Computed values

PBE0 gives F on O's site next to Zr on Hf's site in HfO2 (space group Pca21) a (+/0) thermodynamic transition level above the valence band edge of 5.72 eV.
r²SCAN gives the (10-14) surface of Ba2NH (space group R-3m) (ending in Ba over NH, from the bulk band edges) an ionization potential (IP) of 2.3 eV.
r2SCAN with HSE06 band edges predicts that N on S's site in La3MgAlS7 (space group P63) (site 2b at 1/3 2/3 0.78, in the growth that favours it most) (remark: further charges may be stable) has a formation energy ΔEf with the Fermi level at the center of the bandgap of 2.10 eV.
r2SCAN+rVV10 with HSE06 band edges predicts that an As-on-S substitution in orthorhombic ThBa3Se5S2 (space group Imm2, no. 44) has a (+/0) thermodynamic transition level above the valence band edge of 1.04 eV, a (+/0) thermodynamic transition level below the conduction band edge of 1.45 eV, a (0/−) thermodynamic transition level above the valence band edge of 1.16 eV and a (0/−) thermodynamic transition level below the conduction band edge of 1.32 eV.